{"formula": "Si substituting for Ni at the (111) twin boundary in MnP-type NiSi", "case": "one antisite atom per 1.14 nm²", "xc": "r2SCAN", "remark": "not checked against measurements", "E_seg,min (from a substitutional site in bulk NiSi, negative if bound) [eV]": -1.32}